Computed values

With r²SCAN ΔSCF, we obtain for the O_i–O_i center in bixbyite yttrium(III) oxide (charge -2, atom: Y with 7 O at 2.16 to 2.48 Å, 2.2 Å from the defect) (remark: such values missed their lab check, which had only other elements) a core-level Y 3d binding-energy shift (relative to the same site in the perfect crystal) of -0.92 eV, a core-level Y 3d binding-energy shift (relative to the mean over Y's sites in the perfect crystal) of -0.95 eV, an initial-state part of the Y 3d shift (relative to the same site in the perfect crystal) of -0.91 eV and a final-state (screening) part of the Y 3d shift (relative to the same site in the perfect crystal) of -0.01 eV.